Simulation summary

MACE-MPA-0 (machine-learned potential) run on V-Zr compound VZr [Pm-3m] finished: atomic volume = 18.5 Å^3/atom
DFT (r2SCAN) run on ordered In0.25Ga0.75As [P3m1] finished: atomic volume = 24.2 Å^3/atom
LAK run on ordered Hg0.5Zn0.5I2, two-dimensional crystal finished: E_vac − E_VBM = 6.16 eV
PBE+U run on manganese ruthenium oxide MnRu2O4 [I41/amd] finished: atomic volume = 11.2 Å^3/atom
MACE-MPA-0 (machine-learned potential) run on palladium nickel silicide PdNi7Si8 [Pm] finished: atomic volume = 12.4 Å^3/atom
vdW-DF-cx run on tetragonal zirconium(IV) oxide finished: G_Hill = 83.85 GPa, Young's modulus (Voigt–Reuss–Hill average) = 221.0 GPa, C11 = 372.1 GPa, C12 = 223.9 GPa, C13 = 77.46 GPa; vs measured: Young's modulus 210 GPa (tetragonal, ceramic, approximate value, Y2O3-stabilised); ZrO2 (monoclinic, P21/c): shear modulus 96.5 GPa
DFT (PBEsol) run on strontium titanium tin oxide Sr2TiSnO6 [I4/m], at a pressure of 2.5 GPa finished: a-axis lattice constant = 5.546 angstrom, unit-cell edge length c = 7.990 angstrom, volumetric mass density = 5.916 g/cm³, average nearest-neighbour interatomic distance = 2.079 angstrom, mean distance d_avg of the 6 nearest atoms from the Ti site = 1.945 angstrom
hybrid DFT (HSE06) run on Ba3BPO3 [P63/mmc] finished: calculated electronic band gap = 2.20 eV
vdW-DF-cx run on 1T-hafnium(IV) sulfide [P-3m1] finished: G_Hill = 28.79 GPa, Young's modulus (Voigt–Reuss–Hill average) = 69.25 GPa, C11 = 147.2 GPa, C12 = 27.81 GPa, C13 = 7.16 GPa
DFT (PBEsol) run on tungsten molybdenum oxide W2MoO9 [Cmmm] finished: heat of formation = -2.11 eV/atom
DFT (PBEsol) run on Ba2Ag2CSe [P-6m2] finished: a-axis lattice constant = 4.355 angstrom, unit-cell edge length c = 8.896 angstrom, volumetric mass density = 6.607 g/cm³, average nearest-neighbour interatomic distance = 2.721 angstrom
GW (G0W0@PBE) run on lead aluminum telluride PbAl2Te4 [I422] finished: calculated electronic band gap = 1.09 eV
DFT (PBEsol) run on NbWAsP3 [Cm], under biaxial strain of +2.4% in the (001) plane finished: calculated electronic band gap = 0.00 eV
MS2 run on ordered Ta0.4Nb0.6N [R-3m], at a pressure of 20 GPa finished: density of states within about 0.2 eV of the Fermi energy = 0.402 states/eV per atom
DFT (PBE) run on ordered InGa0.5Al0.5O3 [Cm] finished: average electron effective mass = 0.23 m_e
DFT (PBE) run on fcc iridium, at a pressure of 3 GPa finished: calculated electronic band gap = 0.00 eV; vs measured: Ir (fcc, Fm-3m) at ambient pressure: band gap 0 eV (a metal, no gap)
DFT (PBE) run on Ta4MoS8 [P-3m1] finished: density of states within about 0.4 eV of the Fermi energy = 0.478 states/eV per atom
DFT (PBE) run on niobium chromium silicide NbCr2Si6 [C222] finished: density of states within about 0.2 eV of the Fermi energy = 0.445 states/eV per atom
DFT (PBE) run on Ti-Ta-Ru compound TiTaRu2 [P4/mmm], +2% axial strain in the [001] direction finished: density of states within about 0.2 eV of the Fermi energy = 0.827 states/eV per atom, mean Fermi speed = 3.285 10⁵ m/s, elastic strain energy = 2.054 meV atom⁻¹, uniaxial tensile stress (negative in compression) = 2.742 GPa
DFT (PBE) run on ordered PbZr0.6Ti0.4O3 [R3m] finished: atomic volume = 14.2 Å^3/atom
DFT-LDA run on ordered GeS0.25Se0.5Te0.25 [Pm] finished: atomic volume = 22.5 Å^3/atom
PET-OMAD-S (machine-learned potential) run on ordered Mg0.4Cd0.2Zn0.4O [R3m], +3% axial strain in the [0001] direction finished: elastic strain energy = 5.883 meV atom⁻¹, uniaxial tensile stress (negative in compression) = 5.198 GPa
DFT (PBE) run on ordered Sn0.5Ge0.5Se0.5S1.5 [P1] finished: calculated electronic band gap = 1.70 eV
PET-MAD-S 1.6 (machine-learned potential) run on Sn2SbI [P4/mmm] finished: wavenumber of the lowest-lying optical phonon at the Brillouin zone centre (negative if imaginary) = -93.57 cm-1